DFT results

Crystal, Space group, System, Functional, Remark, E_surf [J/m^2]
ZnBe8Se9O37, P1, (011) facet, r²SCAN, -, 0.46
(C16H17ONSe)(C16H17O2N), P1, (01-1) facet, r2SCAN+D4, -, 0.10
LiLaCuAl, F-43m, (111) surface, r²SCAN, -, 0.99
InGaAs2, Pca21, (320) surface, r2SCAN+rVV10, -, 0.72
Zn8Be8TiGe15N32, P-4, (101) surface, r²SCAN, -, 2.09
SnAu2ZnS4, I-4, (101) facet, r2SCAN+rVV10, perhaps lowered by a distortion, 0.29
Ru2B, P63/mmc, (10-11) facet, r²SCAN, -, 2.90
SiBCP, R3m, (01-15) facet, r2SCAN+rVV10, may be polar, 2.68
GaCsSe2, C2/c, (110) facet, r²SCAN, -, 0.12
AlCdMg2LiS5, Cc, (100) facet, r2SCAN+rVV10, may be polar, 0.74
Fe2Mn4V5, P4/mmm, (102) facet, r²SCAN, -, 2.49
Sc8K7SbSe18, C2/m, (20-1) facet, r2SCAN+rVV10, -, 0.46
NaBeAsO4, I-4, (112) surface, r²SCAN, -, 0.87
AlNi2Nd2, Immm, "(001) facet, nonmagnetic calculation", r²SCAN, -, 1.03
Sn2InCuCo3Nb3, Imm2, "(121) facet, nonmagnetic calculation", r²SCAN, may be polar, 2.18
Be3SrO4, P6322, (10-13) facet, r²SCAN, -, 1.38
AgCsTe, Pmma, (010) facet, r2SCAN+rVV10, -, 0.30
Ni3MgBaO8, R-3m, "(0001) facet, nonmagnetic calculation", r2SCAN+U, may be polar, 1.47
SnO2, P21/c, (21-1) facet, r2SCAN+rVV10, -, 1.63
Ba2O, P-3m1, (01-12) surface, r2SCAN+rVV10, -, 0.50
Cu55Au4Si7, P-1, (001) surface, r²SCAN, -, 1.11
Pd16Hf5ScSi7, I4mm, (211) facet, r²SCAN, -, 1.89
CaY7Ag2GeSi6As3, Cm, (20-3) surface, r²SCAN, -, 0.92
Bi2Sr4Te, I-42d, (211) facet, r²SCAN, perhaps lowered by a distortion, 0.58